Relaxed structures from a DFT study of Ti(CH3)Cp2 adsorbed on N/Ti-terminated TiN(100)

They can include metastable forms and reference structures, such as a clean host or a free molecule. Learned potentials proposed many of the starting structures, and made any amorphous part.

A slab (C11H13N60Ti61), relaxed in rev-vdW-DF2 with the first 60 atoms held:
145
Lattice="12.3329 0 0 -5.8037 10.882 0 0 0 27.5" pbc="T T F"
N 0.01 0 6
Ti 7.627 0.363 6
N 2.912 0.726 6
Ti 10.529 1.088 6
N 5.814 1.451 6
Ti 1.098 1.814 6
N 8.716 2.176 6
Ti 4 2.539 6
N -0.715 2.902 6
Ti 6.902 3.265 6
N 2.186 3.627 6
Ti 9.804 3.99 6
N 5.088 4.353 6
Ti 0.373 4.715 6
N 7.99 5.078 6
Ti 3.275 5.441 6
N -1.441 5.804 6
Ti 6.177 6.167 6
N 1.461 6.529 6
Ti -3.255 6.892 6
N 4.363 7.255 6
Ti -0.353 7.617 6
N 7.265 7.98 6
Ti 2.549 8.343 6
N -2.166 8.706 6
Ti 5.451 9.068 6
N 0.736 9.431 6
Ti -3.98 9.794 6
N 3.637 10.156 6
Ti -1.078 10.519 6
Ti 0.01 0 8.115
N 7.627 0.363 8.115
Ti 2.912 0.726 8.115
N 10.529 1.088 8.115
Ti 5.814 1.451 8.115
N 1.098 1.814 8.115
Ti 8.716 2.176 8.115
N 4 2.539 8.115
Ti -0.715 2.902 8.115
N 6.902 3.265 8.115
Ti 2.186 3.627 8.115
N 9.804 3.99 8.115
Ti 5.088 4.353 8.115
N 0.373 4.715 8.115
Ti 7.99 5.078 8.115
N 3.275 5.441 8.115
Ti -1.441 5.804 8.115
N 6.177 6.167 8.115
Ti 1.461 6.529 8.115
N -3.255 6.892 8.115
Ti 4.363 7.255 8.115
N -0.353 7.617 8.115
Ti 7.265 7.98 8.115
N 2.549 8.343 8.115
Ti -2.166 8.706 8.115
N 5.451 9.068 8.115
Ti 0.736 9.431 8.115
N -3.98 9.794 8.115
Ti 3.637 10.156 8.115
N -1.078 10.519 8.115
N 0.007 0 10.24
Ti 7.617 0.346 10.229
N 2.916 0.724 10.241
Ti 10.525 1.094 10.215
N 5.812 1.446 10.247
Ti 1.091 1.814 10.213
N 8.713 2.172 10.245
Ti 4.004 2.538 10.213
N -0.715 2.908 10.244
Ti 6.907 3.262 10.215
N 2.184 3.627 10.233
Ti 9.806 3.994 10.219
N 5.087 4.352 10.241
Ti 0.372 4.739 10.233
N 7.993 5.079 10.242
Ti 3.262 5.449 10.219
Ti 6.177 6.16 10.215
Ti -3.237 6.901 10.23
N 4.358 7.258 10.239
N 7.263 7.978 10.234
Ti 2.516 8.337 10.229
Ti 5.447 9.07 10.214
Ti -3.973 9.79 10.22
N 3.634 10.153 10.238
Ti -1.067 10.491 10.243
N -1.434 5.814 10.284
N 1.453 6.536 10.27
N -2.157 8.701 10.257
N 0.731 9.425 10.278
Ti -0.34 7.628 10.41
Ti 0.003 0.002 12.229
Ti 2.909 0.747 12.225
Ti 5.807 1.457 12.238
Ti 8.717 2.181 12.233
Ti -0.711 2.884 12.239
Ti 2.187 3.603 12.216
Ti 5.089 4.35 12.23
Ti 7.973 5.076 12.232
Ti 4.37 7.259 12.229
Ti 7.235 7.966 12.217
Ti 3.661 10.161 12.224
N 3.299 5.427 12.326
Ti -1.466 5.751 12.302
N 2.581 8.344 12.34
Ti -2.214 8.737 12.311
N -4.006 9.807 12.349
N 7.638 0.39 12.351
N 10.528 1.088 12.388
N 1.096 1.81 12.387
N 3.998 2.541 12.388
N 6.901 3.263 12.386
N 9.8 3.987 12.409
N 0.374 4.684 12.368
N 6.172 6.161 12.392
Ti 1.505 6.516 12.366
N -3.287 6.883 12.36
N 5.451 9.07 12.384
Ti 0.767 9.451 12.408
N -1.092 10.549 12.384
N -0.368 7.608 12.538
H 1.852 5.302 14.136
H -3.3 8.986 14.16
H 1.986 9.656 14.304
Ti -0.377 7.808 14.594
C 0.996 9.501 14.777
C 1.844 6.129 14.85
H 3.989 6.791 14.904
C -2.557 8.588 14.861
H -3.109 6.414 15.028
H 0.645 10.474 15.146
C 3.017 6.706 15.397
C -2.555 7.264 15.417
H -1.594 10.478 15.558
H 1.264 8.892 15.67
C -1.777 9.418 15.714
H -0.028 5.5 15.865
C 0.817 6.193 15.855
C -1.77 7.304 16.587
C 2.73 7.138 16.706
C -1.285 8.625 16.766
C 1.399 6.806 17.005
H -1.555 6.46 17.238
H 3.417 7.662 17.368
H -0.609 8.955 17.551
H 0.897 6.996 17.952

A slab (C11H13N60Ti61), relaxed in rev-vdW-DF2 with the first 60 atoms held:
145
Lattice="12.3329 0 0 -5.8037 10.882 0 0 0 27.5" pbc="T T F"
N 0.01 0 6
Ti 7.627 0.363 6
N 2.912 0.726 6
Ti 10.529 1.088 6
N 5.814 1.451 6
Ti 1.098 1.814 6
N 8.716 2.176 6
Ti 4 2.539 6
N -0.715 2.902 6
Ti 6.902 3.265 6
N 2.186 3.627 6
Ti 9.804 3.99 6
N 5.088 4.353 6
Ti 0.373 4.715 6
N 7.99 5.078 6
Ti 3.275 5.441 6
N -1.441 5.804 6
Ti 6.177 6.167 6
N 1.461 6.529 6
Ti -3.255 6.892 6
N 4.363 7.255 6
Ti -0.353 7.617 6
N 7.265 7.98 6
Ti 2.549 8.343 6
N -2.166 8.706 6
Ti 5.451 9.068 6
N 0.736 9.431 6
Ti -3.98 9.794 6
N 3.637 10.156 6
Ti -1.078 10.519 6
Ti 0.01 0 8.115
N 7.627 0.363 8.115
Ti 2.912 0.726 8.115
N 10.529 1.088 8.115
Ti 5.814 1.451 8.115
N 1.098 1.814 8.115
Ti 8.716 2.176 8.115
N 4 2.539 8.115
Ti -0.715 2.902 8.115
N 6.902 3.265 8.115
Ti 2.186 3.627 8.115
N 9.804 3.99 8.115
Ti 5.088 4.353 8.115
N 0.373 4.715 8.115
Ti 7.99 5.078 8.115
N 3.275 5.441 8.115
Ti -1.441 5.804 8.115
N 6.177 6.167 8.115
Ti 1.461 6.529 8.115
N -3.255 6.892 8.115
Ti 4.363 7.255 8.115
N -0.353 7.617 8.115
Ti 7.265 7.98 8.115
N 2.549 8.343 8.115
Ti -2.166 8.706 8.115
N 5.451 9.068 8.115
Ti 0.736 9.431 8.115
N -3.98 9.794 8.115
Ti 3.637 10.156 8.115
N -1.078 10.519 8.115
N 0.01 0 10.239
Ti 7.62 0.38 10.231
N 2.917 0.732 10.239
Ti 10.524 1.089 10.224
N 5.82 1.461 10.243
Ti 1.099 1.809 10.212
Ti 4.031 2.553 10.242
N -0.717 2.902 10.24
N 2.191 3.625 10.242
Ti 9.785 3.988 10.224
Ti 0.373 4.718 10.214
N 7.983 5.068 10.249
Ti 3.287 5.434 10.218
N -1.443 5.802 10.235
Ti 6.178 6.137 10.235
N 1.465 6.528 10.24
Ti -3.267 6.873 10.223
N 4.368 7.253 10.242
Ti -0.354 7.618 10.212
N 7.262 7.974 10.242
Ti 2.55 8.343 10.216
N -2.167 8.707 10.245
Ti 5.454 9.071 10.214
N 0.737 9.433 10.235
Ti -3.981 9.794 10.214
N 3.635 10.158 10.246
Ti -1.067 10.54 10.22
N 8.707 2.18 10.281
N 5.096 4.35 10.293
Ti 6.893 3.268 10.377
Ti 0.004 0.004 12.234
Ti 2.89 0.725 12.223
Ti -0.702 2.901 12.225
Ti 2.176 3.627 12.226
Ti -1.419 5.805 12.219
Ti 1.459 6.53 12.229
Ti 4.36 7.262 12.229
Ti 7.256 8.001 12.226
Ti -2.166 8.701 12.226
Ti 0.749 9.409 12.219
Ti 3.643 10.148 12.237
Ti 5.809 1.441 12.293
Ti 8.744 2.152 12.306
N 9.829 3.998 12.334
Ti 7.994 5.094 12.296
N 3.255 5.455 12.336
N -1.092 10.495 12.339
N 7.635 0.336 12.373
N 10.533 1.088 12.416
N 1.097 1.813 12.386
N 3.979 2.529 12.388
Ti 5.08 4.354 12.409
N 0.375 4.715 12.391
N 6.18 6.194 12.365
N -3.242 6.909 12.358
N -0.351 7.616 12.385
N 2.551 8.339 12.391
N 5.452 9.071 12.389
N -3.981 9.796 12.387
N 6.929 3.247 12.624
H 5.371 0.415 14.038
H 8.581 5.939 14.17
H 4.081 4.332 14.354
H 9.969 3.633 14.615
H 5.213 5.699 14.588
C 5.734 1.101 14.815
Ti 6.838 3.285 14.895
C 5.024 4.647 14.856
C 8.336 5.15 14.893
H 7.788 0.304 15.225
C 9.149 4.013 15.21
H 3.879 2.238 15.278
C 6.95 0.921 15.54
C 4.875 1.925 15.576
H 4.725 4.65 15.914
C 7.462 5.377 15.994
H 6.751 6.192 16.079
C 8.757 3.556 16.479
C 6.8 1.599 16.766
C 5.543 2.257 16.773
H 9.205 2.713 16.995
C 7.72 4.398 16.967
H 7.517 1.616 17.579
H 5.156 2.891 17.567
H 7.202 4.293 17.917

A slab (C11H13N60Ti61), relaxed in rev-vdW-DF2 with the first 60 atoms held:
145
Lattice="12.3329 0 0 -5.8037 10.882 0 0 0 27.5" pbc="T T F"
N 0.01 0 6
Ti 7.627 0.363 6
N 2.912 0.726 6
Ti 10.529 1.088 6
N 5.814 1.451 6
Ti 1.098 1.814 6
N 8.716 2.176 6
Ti 4 2.539 6
N -0.715 2.902 6
Ti 6.902 3.265 6
N 2.186 3.627 6
Ti 9.804 3.99 6
N 5.088 4.353 6
Ti 0.373 4.715 6
N 7.99 5.078 6
Ti 3.275 5.441 6
N -1.441 5.804 6
Ti 6.177 6.167 6
N 1.461 6.529 6
Ti -3.255 6.892 6
N 4.363 7.255 6
Ti -0.353 7.617 6
N 7.265 7.98 6
Ti 2.549 8.343 6
N -2.166 8.706 6
Ti 5.451 9.068 6
N 0.736 9.431 6
Ti -3.98 9.794 6
N 3.637 10.156 6
Ti -1.078 10.519 6
Ti 0.01 0 8.115
N 7.627 0.363 8.115
Ti 2.912 0.726 8.115
N 10.529 1.088 8.115
Ti 5.814 1.451 8.115
N 1.098 1.814 8.115
Ti 8.716 2.176 8.115
N 4 2.539 8.115
Ti -0.715 2.902 8.115
N 6.902 3.265 8.115
Ti 2.186 3.627 8.115
N 9.804 3.99 8.115
Ti 5.088 4.353 8.115
N 0.373 4.715 8.115
Ti 7.99 5.078 8.115
N 3.275 5.441 8.115
Ti -1.441 5.804 8.115
N 6.177 6.167 8.115
Ti 1.461 6.529 8.115
N -3.255 6.892 8.115
Ti 4.363 7.255 8.115
N -0.353 7.617 8.115
Ti 7.265 7.98 8.115
N 2.549 8.343 8.115
Ti -2.166 8.706 8.115
N 5.451 9.068 8.115
Ti 0.736 9.431 8.115
N -3.98 9.794 8.115
Ti 3.637 10.156 8.115
N -1.078 10.519 8.115
Ti 7.632 0.361 10.213
N 2.91 0.729 10.239
Ti 10.534 1.087 10.215
N 5.813 1.45 10.235
Ti 1.103 1.823 10.224
N 8.715 2.175 10.243
Ti 3.998 2.558 10.224
N -0.711 2.903 10.245
Ti 6.891 3.273 10.227
Ti 9.807 3.983 10.214
N 5.082 4.358 10.248
Ti 0.391 4.724 10.231
N 7.986 5.081 10.24
N -1.441 5.801 10.236
Ti 6.147 6.165 10.235
N 1.468 6.525 10.243
Ti -3.258 6.894 10.213
Ti -0.339 7.611 10.223
N 7.261 7.977 10.241
Ti 2.562 8.313 10.242
N -2.167 8.704 10.242
Ti 5.444 9.056 10.222
N 0.741 9.428 10.238
Ti -3.986 9.796 10.214
N 3.637 10.151 10.241
Ti -1.084 10.519 10.213
N -5.795 10.88 10.244
N 2.191 3.638 10.28
N 4.359 7.247 10.294
Ti 3.278 5.449 10.366
Ti 0.017 0.01 12.233
Ti 2.913 0.711 12.227
Ti 5.815 1.433 12.218
Ti 8.719 2.173 12.233
Ti -0.726 2.899 12.237
Ti 8.005 5.085 12.223
Ti -1.46 5.792 12.218
Ti 7.271 7.982 12.229
Ti -2.174 8.707 12.23
Ti 0.736 9.448 12.222
Ti 3.637 10.168 12.227
N 4.009 2.514 12.336
Ti 2.165 3.601 12.304
Ti 5.107 4.348 12.295
Ti 1.449 6.536 12.293
N -0.375 7.629 12.341
N 5.466 9.089 12.336
N 7.627 0.365 12.387
N 10.529 1.087 12.39
N 1.098 1.809 12.416
N 6.917 3.253 12.359
N 9.801 3.988 12.391
N 0.346 4.709 12.371
N 6.203 6.164 12.366
N -3.253 6.892 12.387
Ti 4.364 7.26 12.409
N 2.541 8.364 12.387
N -3.981 9.792 12.387
N -1.079 10.517 12.389
N 3.257 5.414 12.623
H 0.429 6.976 14.041
H 5.959 3.774 14.164
H 4.306 8.272 14.368
H 3.664 2.375 14.627
H 5.692 7.159 14.582
C 1.112 6.604 14.817
C 5.171 4.02 14.889
Ti 3.297 5.504 14.897
C 4.64 7.331 14.859
C 4.044 3.199 15.218
H 0.318 4.541 15.198
H 2.237 8.458 15.314
C 0.931 5.377 15.525
C 1.927 7.456 15.596
H 4.649 7.617 15.921
C 5.4 4.899 15.986
H 6.211 5.617 16.063
C 3.594 3.591 16.489
C 1.602 5.513 16.758
C 2.253 6.774 16.786
H 2.761 3.135 17.015
C 4.429 4.637 16.966
H 1.615 4.786 17.561
H 2.88 7.155 17.589
H 4.328 5.156 17.916

A slab (C11H13N60Ti61, net moment 1.1 μB), relaxed in rev-vdW-DF2 with the first 60 atoms held:
145
Lattice="12.3329 0 0 -5.8037 10.882 0 0 0 27.5" pbc="T T F"
N 0.01 0 6
Ti 7.627 0.363 6
N 2.912 0.726 6
Ti 10.529 1.088 6
N 5.814 1.451 6
Ti 1.098 1.814 6
N 8.716 2.176 6
Ti 4 2.539 6
N -0.715 2.902 6
Ti 6.902 3.265 6
N 2.186 3.627 6
Ti 9.804 3.99 6
N 5.088 4.353 6
Ti 0.373 4.715 6
N 7.99 5.078 6
Ti 3.275 5.441 6
N -1.441 5.804 6
Ti 6.177 6.167 6
N 1.461 6.529 6
Ti -3.255 6.892 6
N 4.363 7.255 6
Ti -0.353 7.617 6
N 7.265 7.98 6
Ti 2.549 8.343 6
N -2.166 8.706 6
Ti 5.451 9.068 6
N 0.736 9.431 6
Ti -3.98 9.794 6
N 3.637 10.156 6
Ti -1.078 10.519 6
Ti 0.01 0 8.115
N 7.627 0.363 8.115
Ti 2.912 0.726 8.115
N 10.529 1.088 8.115
Ti 5.814 1.451 8.115
N 1.098 1.814 8.115
Ti 8.716 2.176 8.115
N 4 2.539 8.115
Ti -0.715 2.902 8.115
N 6.902 3.265 8.115
Ti 2.186 3.627 8.115
N 9.804 3.99 8.115
Ti 5.088 4.353 8.115
N 0.373 4.715 8.115
Ti 7.99 5.078 8.115
N 3.275 5.441 8.115
Ti -1.441 5.804 8.115
N 6.177 6.167 8.115
Ti 1.461 6.529 8.115
N -3.255 6.892 8.115
Ti 4.363 7.255 8.115
N -0.353 7.617 8.115
Ti 7.265 7.98 8.115
N 2.549 8.343 8.115
Ti -2.166 8.706 8.115
N 5.451 9.068 8.115
Ti 0.736 9.431 8.115
N -3.98 9.794 8.115
Ti 3.637 10.156 8.115
N -1.078 10.519 8.115
N 0.01 0 10.24
Ti 7.628 0.363 10.223
N 2.912 0.727 10.248
Ti 10.529 1.088 10.225
N 5.814 1.451 10.249
Ti 1.109 1.807 10.231
N 8.715 2.177 10.247
Ti 3.993 2.528 10.232
N -0.714 2.901 10.247
Ti 6.901 3.265 10.223
N 2.186 3.627 10.248
Ti 9.8 3.992 10.223
N 5.086 4.349 10.248
Ti 0.373 4.716 10.223
N 7.988 5.079 10.247
Ti 3.276 5.441 10.223
N -1.441 5.803 10.246
Ti 6.176 6.166 10.221
N 1.462 6.529 10.247
Ti -3.255 6.891 10.227
N 4.364 7.253 10.247
Ti -0.352 7.617 10.224
N 7.266 7.983 10.249
Ti 2.552 8.341 10.223
N -2.166 8.706 10.241
Ti 5.451 9.067 10.227
N 0.734 9.432 10.247
Ti -3.972 9.807 10.232
N 3.637 10.156 10.246
Ti -1.089 10.526 10.233
Ti 5.817 1.451 12.244
Ti 8.716 2.176 12.242
Ti -0.717 2.904 12.238
Ti 2.185 3.63 12.243
Ti 5.087 4.352 12.242
Ti 7.988 5.076 12.241
Ti -1.439 5.803 12.241
Ti 1.461 6.53 12.242
Ti 4.362 7.253 12.241
Ti 7.263 7.979 12.244
Ti -2.164 8.702 12.233
Ti 0.739 9.431 12.238
Ti 3.636 10.157 12.242
Ti -5.798 10.881 12.233
Ti 2.917 0.737 12.298
N 7.629 0.362 12.394
N 10.528 1.089 12.394
N 1.089 1.819 12.383
N 4.004 2.547 12.389
N 6.903 3.265 12.394
N 9.804 3.99 12.394
N 0.372 4.716 12.394
N 3.274 5.442 12.393
N 6.176 6.166 12.397
N -3.254 6.891 12.394
N -0.352 7.617 12.393
N 2.549 8.343 12.394
N 5.45 9.068 12.396
N -3.986 9.783 12.365
N -1.07 10.514 12.39
H -3.411 10.778 14.296
H 12.004 0.584 14.798
H -1.376 9.086 14.889
H -3.276 7.154 15.01
C 2.726 0.553 15.144
H 3.818 0.659 15.134
H 2.221 1.524 15.087
H 5.665 8.845 15.227
C 12.119 0.043 15.739
C -2.943 7.779 15.837
C -1.929 8.776 15.777
C 6.045 9.549 15.965
Ti -3.97 9.848 16.328
C 0.23 0.624 16.953
H 0.543 1.656 17.087
C -1.764 9.332 17.072
C -3.399 7.726 17.182
C 6.32 9.287 17.335
H -1.086 10.139 17.336
H 8.17 7.056 17.564
H 6.196 8.332 17.836
C -2.677 8.689 17.941
C -5.56 10.494 17.943
H -2.801 8.893 19.002
H -5.274 10.62 18.984

A slab (C11H13N60Ti61), relaxed in rev-vdW-DF2 with the first 60 atoms held:
145
Lattice="12.3329 0 0 -5.8037 10.882 0 0 0 27.5" pbc="T T F"
N 0.01 0 6
Ti 7.627 0.363 6
N 2.912 0.726 6
Ti 10.529 1.088 6
N 5.814 1.451 6
Ti 1.098 1.814 6
N 8.716 2.176 6
Ti 4 2.539 6
N -0.715 2.902 6
Ti 6.902 3.265 6
N 2.186 3.627 6
Ti 9.804 3.99 6
N 5.088 4.353 6
Ti 0.373 4.715 6
N 7.99 5.078 6
Ti 3.275 5.441 6
N -1.441 5.804 6
Ti 6.177 6.167 6
N 1.461 6.529 6
Ti -3.255 6.892 6
N 4.363 7.255 6
Ti -0.353 7.617 6
N 7.265 7.98 6
Ti 2.549 8.343 6
N -2.166 8.706 6
Ti 5.451 9.068 6
N 0.736 9.431 6
Ti -3.98 9.794 6
N 3.637 10.156 6
Ti -1.078 10.519 6
Ti 0.01 0 8.115
N 7.627 0.363 8.115
Ti 2.912 0.726 8.115
N 10.529 1.088 8.115
Ti 5.814 1.451 8.115
N 1.098 1.814 8.115
Ti 8.716 2.176 8.115
N 4 2.539 8.115
Ti -0.715 2.902 8.115
N 6.902 3.265 8.115
Ti 2.186 3.627 8.115
N 9.804 3.99 8.115
Ti 5.088 4.353 8.115
N 0.373 4.715 8.115
Ti 7.99 5.078 8.115
N 3.275 5.441 8.115
Ti -1.441 5.804 8.115
N 6.177 6.167 8.115
Ti 1.461 6.529 8.115
N -3.255 6.892 8.115
Ti 4.363 7.255 8.115
N -0.353 7.617 8.115
Ti 7.265 7.98 8.115
N 2.549 8.343 8.115
Ti -2.166 8.706 8.115
N 5.451 9.068 8.115
Ti 0.736 9.431 8.115
N -3.98 9.794 8.115
Ti 3.637 10.156 8.115
N -1.078 10.519 8.115
Ti 7.624 0.353 10.222
N 2.912 0.724 10.235
Ti 10.529 1.091 10.218
N 5.814 1.448 10.242
Ti 1.098 1.822 10.219
N 8.716 2.175 10.242
Ti 3.996 2.547 10.222
N -0.715 2.908 10.245
Ti 6.902 3.268 10.226
Ti 9.807 3.994 10.223
Ti 0.386 4.731 10.239
Ti 6.156 6.17 10.238
Ti -3.25 6.891 10.225
Ti -0.341 7.612 10.204
N 7.264 7.977 10.245
Ti 2.551 8.315 10.238
N -2.167 8.704 10.24
Ti 5.437 9.049 10.226
Ti -3.983 9.794 10.218
N 3.632 10.153 10.241
Ti -1.075 10.51 10.222
N -5.799 10.878 10.245
N 2.188 3.638 10.265
N 5.082 4.357 10.267
N 7.989 5.081 10.25
N -1.439 5.804 10.252
N 1.467 6.525 10.258
N 4.359 7.249 10.27
N 0.74 9.426 10.251
Ti 3.268 5.46 10.365
Ti 0.016 0.006 12.231
Ti 2.92 0.703 12.22
Ti 5.818 1.425 12.228
Ti 8.708 2.177 12.238
Ti -0.741 2.9 12.236
Ti 8.008 5.085 12.242
N -0.381 7.63 12.244
Ti 7.274 7.983 12.235
Ti -2.166 8.703 12.244
Ti 3.631 10.18 12.225
N 4.008 2.511 12.339
Ti 2.149 3.585 12.293
Ti 5.146 4.32 12.281
Ti -1.436 5.819 12.278
N 2.557 8.373 12.329
N 5.47 9.097 12.342
Ti 0.715 9.421 12.29
N 7.628 0.361 12.397
N 10.527 1.09 12.389
N 1.095 1.805 12.398
N 6.902 3.258 12.414
N 9.803 3.988 12.399
N 0.347 4.698 12.357
N 3.262 5.423 12.44
N 6.199 6.17 12.384
Ti 1.407 6.568 12.393
N -3.262 6.894 12.383
Ti 4.36 7.272 12.405
N -3.984 9.793 12.393
N -1.088 10.523 12.379
H 4.629 8.268 14.258
Ti 3.094 5.606 14.439
H 2.465 2.513 14.484
H 5.1 3.202 14.686
C 1.067 6.9 14.752
C 4.385 7.348 14.84
C 0.899 8.363 14.824
C -0.294 6.378 14.937
H 1.728 9.066 14.908
H -0.541 5.321 15.042
C -0.449 8.663 15.011
C 2.877 3.336 15.069
C -1.186 7.439 15.07
H -0.867 9.662 15.135
C 4.266 3.687 15.192
H -2.262 7.351 15.221
H 5.342 7.045 15.292
H 1.777 6.561 15.568
H 3.747 7.748 15.652
C 2.157 4.088 16.032
H 1.081 4.055 16.187
C 4.372 4.652 16.228
H 5.293 5.122 16.562
C 3.079 4.903 16.746
H 2.833 5.598 17.547

A slab (C11H13N60Ti61), relaxed in rev-vdW-DF2 with the first 60 atoms held:
145
Lattice="12.3329 0 0 -5.8037 10.882 0 0 0 27.5" pbc="T T F"
N 0.01 0 6
Ti 7.627 0.363 6
N 2.912 0.726 6
Ti 10.529 1.088 6
N 5.814 1.451 6
Ti 1.098 1.814 6
N 8.716 2.176 6
Ti 4 2.539 6
N -0.715 2.902 6
Ti 6.902 3.265 6
N 2.186 3.627 6
Ti 9.804 3.99 6
N 5.088 4.353 6
Ti 0.373 4.715 6
N 7.99 5.078 6
Ti 3.275 5.441 6
N -1.441 5.804 6
Ti 6.177 6.167 6
N 1.461 6.529 6
Ti -3.255 6.892 6
N 4.363 7.255 6
Ti -0.353 7.617 6
N 7.265 7.98 6
Ti 2.549 8.343 6
N -2.166 8.706 6
Ti 5.451 9.068 6
N 0.736 9.431 6
Ti -3.98 9.794 6
N 3.637 10.156 6
Ti -1.078 10.519 6
Ti 0.01 0 8.115
N 7.627 0.363 8.115
Ti 2.912 0.726 8.115
N 10.529 1.088 8.115
Ti 5.814 1.451 8.115
N 1.098 1.814 8.115
Ti 8.716 2.176 8.115
N 4 2.539 8.115
Ti -0.715 2.902 8.115
N 6.902 3.265 8.115
Ti 2.186 3.627 8.115
N 9.804 3.99 8.115
Ti 5.088 4.353 8.115
N 0.373 4.715 8.115
Ti 7.99 5.078 8.115
N 3.275 5.441 8.115
Ti -1.441 5.804 8.115
N 6.177 6.167 8.115
Ti 1.461 6.529 8.115
N -3.255 6.892 8.115
Ti 4.363 7.255 8.115
N -0.353 7.617 8.115
Ti 7.265 7.98 8.115
N 2.549 8.343 8.115
Ti -2.166 8.706 8.115
N 5.451 9.068 8.115
Ti 0.736 9.431 8.115
N -3.98 9.794 8.115
Ti 3.637 10.156 8.115
N -1.078 10.519 8.115
Ti 7.645 0.352 10.237
N 2.907 0.728 10.246
Ti 10.523 1.074 10.207
N 5.817 1.452 10.246
Ti 1.089 1.81 10.228
Ti 3.995 2.539 10.218
N -0.714 2.9 10.243
Ti 6.909 3.261 10.223
N 2.187 3.631 10.247
Ti 9.808 3.976 10.223
N 5.086 4.353 10.245
Ti 0.378 4.721 10.226
N 7.988 5.076 10.245
Ti 3.277 5.466 10.236
N -1.441 5.799 10.237
Ti 6.158 6.176 10.225
Ti -3.254 6.886 10.214
Ti -0.34 7.619 10.219
N 7.261 7.984 10.24
N -2.17 8.706 10.236
Ti 5.423 9.068 10.237
Ti -3.99 9.804 10.222
Ti -1.078 10.521 10.222
N 8.714 2.172 10.25
N 1.469 6.539 10.264
N 4.36 7.26 10.27
N 0.743 9.433 10.266
N 3.632 10.149 10.259
N -5.798 10.877 10.251
Ti 2.568 8.348 10.363
Ti 2.904 0.718 12.239
N 10.542 1.115 12.247
Ti 5.81 1.472 12.235
Ti -0.716 2.908 12.246
Ti 2.193 3.612 12.24
Ti 5.087 4.346 12.233
Ti 7.994 5.066 12.234
Ti -1.462 5.802 12.224
Ti 7.287 7.986 12.221
Ti -2.183 8.698 12.22
Ti 0 0.022 12.29
Ti 8.735 2.169 12.281
N 6.205 6.144 12.341
Ti 1.431 6.474 12.282
N -0.382 7.612 12.336
N 5.482 9.063 12.328
Ti 0.693 9.469 12.29
N 7.608 0.386 12.353
N 1.105 1.82 12.381
N 3.997 2.538 12.391
N 6.901 3.264 12.401
N 9.803 3.997 12.38
N 0.367 4.715 12.416
N 3.279 5.418 12.38
N -3.255 6.889 12.39
Ti 4.386 7.259 12.405
N 2.533 8.354 12.438
N -3.983 9.794 12.399
Ti 3.672 10.206 12.398
N -1.087 10.521 12.402
H 5.42 7.038 14.252
Ti 2.718 8.496 14.44
H -0.373 9.097 14.526
H 0.323 6.458 14.631
C 4.488 7.241 14.83
C 3.977 10.544 14.755
C 5.437 10.732 14.839
C 9.239 1.016 14.928
H 6.152 9.913 14.925
H 8.178 1.247 15.029
C 11.521 1.202 15.021
H 0.181 1.634 15.146
C 10.286 1.923 15.067
C 0.451 8.667 15.095
H 10.183 2.999 15.214
C 0.815 7.277 15.155
H 4.224 6.273 15.283
H 4.854 7.898 15.643
H 3.636 9.836 15.573
C 1.205 9.351 16.081
C 1.789 7.135 16.179
H 1.167 10.42 16.282
H 2.268 6.204 16.47
C 2.033 8.407 16.75
H 2.734 8.625 17.553
